Computed values

MgMn2Rh3 in P4/mmm | LDA | magnetic moment per atom: 1.27 μB per atom